Simulation summary

[B2GP-PLYP-D3(BJ)//ωB97X-D3(BJ)] the gas-phase dissociative ionization e⁻ + N2H2 → N2H + H⁺ + 2 e⁻, parent molecule: diazene (remark: this method's mean absolute error is over its lab check's limit): thermochemical threshold energy at 0 K = 16.10 eV
[r2SCAN-D4//ωB97X-D3(BJ)] gas-phase electron-impact dissociative ionization e + SnBr₂I → SnBr₂⁺ + I + 2e (remark: not checked against measurements): thermochemical threshold energy at 0 K = 10.39 eV
[PBE0-D3(BJ)//ωB97X-D3(BJ)] gas-phase dissociative electron attachment e⁻ + GaMe2(NSi2H6) → GaMe(NSi2H6) + CH3⁻ (remark: not checked against measurements): thermochemical threshold energy at 0 K = 3.23 eV
[r2SCAN-D4//ωB97X-D3(BJ)] gas-phase dissociative electron attachment e⁻ + IrMeCl → IrCl + CH3⁻ (remark: not checked against measurements; a ground state's spin is unsure): thermochemical threshold energy at 0 K = 2.76 eV
[PBE0-D3(BJ)//ωB97X-D3(BJ)] gas-phase dissociative ionization e⁻ + BCl2(Me-amd) → BCl(Me-amd)⁺ + Cl + 2 e⁻, Me-amd: N,N'-dimethylacetamidinato (remark: not checked against measurements): thermochemical threshold energy at 0 K = 9.87 eV
[CCSD(T)//ωB97X-D3(BJ)] dissociative attachment of a free electron to C₂F₅Br (gas phase, products C₂F₅⁻ and Br), parent molecule: bromopentafluoroethane (remark: not checked against measurements): thermochemical threshold energy at 0 K = 1.00 eV
[PBE0-D3(BJ)//ωB97X-D3(BJ)] the gas-phase dissociative ionization e⁻ + AlMe(OMe) → AlMe + OCH3⁺ (rearranged) + 2 e⁻ (remark: not checked against measurements): thermochemical threshold energy at 0 K = 10.68 eV
[ωB97M-V//ωB97X-D3(BJ)] gas-phase dissociative ionization e⁻ + SbPhCl2 → SbCl2 + Ph⁺ + 2 e⁻ (remark: not checked against measurements): thermochemical threshold energy at 0 K = 11.00 eV
[r2SCAN-D4//ωB97X-D3(BJ)] ion-pair production in the gas phase (e + GeHCl → GeH⁺ + Cl⁻ + e) (remark: not checked against measurements): thermochemical threshold energy at 0 K = 8.49 eV
[r2SCAN-D4//ωB97X-D3(BJ)] gas-phase ion-pair formation e⁻ + Ta(NtBu)H2 → Ta(NtBu)H⁺ + H⁻ + e⁻ (remark: not checked against measurements): thermochemical threshold energy at 0 K = 9.16 eV
[B2GP-PLYP-D3(BJ)//ωB97X-D3(BJ)] gas-phase dissociative electron attachment e⁻ + SiF(OEt) → SiF⁻ + OEt (remark: not checked against measurements; a structure keeps a stray imaginary mode): thermochemical threshold energy at 0 K = 4.19 eV
[B2GP-PLYP-D3(BJ)//ωB97X-D3(BJ)] gas-phase dissociative ionization e⁻ + ZnCl(NEt2) → Zn(NEt2)⁺ + Cl + 2 e⁻ (remark: not checked against measurements): thermochemical threshold energy at 0 K = 11.70 eV
[PBE0-D3(BJ)//ωB97X-D3(BJ)] MoF₅⁻ + SiH₃⁺ ion-pair channel of gas-phase Mo(SiH₃)F₅ under electron impact (remark: not checked against measurements): thermochemical threshold energy at 0 K = 5.95 eV
[ωB97M-V//ωB97X-D3(BJ)] gas-phase dissociative ionization e⁻ + ZnMe → Zn + CH3⁺ + 2 e⁻ (remark: not checked against measurements): thermochemical threshold energy at 0 K = 10.38 eV
[ωB97M-V//ωB97X-D3(BJ)] gas-phase dissociative ionization e⁻ + CH2SiMe3 → CH3Si(CH2)CH3 + CH3⁺ + 2 e⁻, parent molecule: trimethylsilylmethyl radical (remark: not checked against measurements): thermochemical threshold energy at 0 K = 12.04 eV
[ωB97M-V//ωB97X-D3(BJ)] gas-phase electron-impact dissociative ionization e + TiFCl₂ → TiFCl⁺ + Cl + 2e (remark: not checked against measurements): thermochemical threshold energy at 0 K = 12.58 eV
[B2GP-PLYP-D3(BJ)//ωB97X-D3(BJ)] Ru(C₂H₄)(CO)⁻ + CO⁺ ion-pair channel of gas-phase Ru(C₂H₄)(CO)₂ under electron impact (remark: not checked against measurements; spin-contaminated): thermochemical threshold energy at 0 K = 14.93 eV
[B2GP-PLYP-D3(BJ)//ωB97X-D3(BJ)] FeF₂⁻ + CO⁺ ion-pair channel of gas-phase FeF₂(CO) under electron impact (remark: not checked against measurements; spin-contaminated): thermochemical threshold energy at 0 K = 13.22 eV
[B2GP-PLYP-D3(BJ)//ωB97X-D3(BJ)] gas-phase electron-impact dissociative ionization e + CrO₂Cl₂ → CrO₂Cl⁺ + Cl + 2e (remark: not checked against measurements): thermochemical threshold energy at 0 K = 13.42 eV
[ωB97M-V//ωB97X-D3(BJ)] dissociative electron attachment to gas-phase HfCl₄(py) yielding Cl⁻ and HfCl₃(py), py: pyridine (remark: not checked against measurements): thermochemical threshold energy at 0 K = 1.21 eV
[r2SCAN-D4//ωB97X-D3(BJ)] gas-phase dissociative ionization e⁻ + TiCpH2 → TiCpH⁺ + H + 2 e⁻ (remark: not checked against measurements): thermochemical threshold energy at 0 K = 8.99 eV
[PBE0-D3(BJ)//ωB97X-D3(BJ)] electron-impact dissociative attachment of WHF₃ gas forming WF₃ and H⁻ (remark: not checked against measurements; a ground state's spin is unsure): thermochemical threshold energy at 0 K = 2.16 eV
[B2GP-PLYP-D3(BJ)//ωB97X-D3(BJ)] gas-phase dissociative ionization e⁻ + Ge(SMe)4 → Ge(SMe)3⁺ + SMe + 2 e⁻ (remark: not checked against measurements): thermochemical threshold energy at 0 K = 9.33 eV
[PBE0-D3(BJ)//ωB97X-D3(BJ)] gas-phase electron-impact dissociative ionization e + MoOS → MoS⁺ + O + 2e (remark: not checked against measurements): thermochemical threshold energy at 0 K = 13.49 eV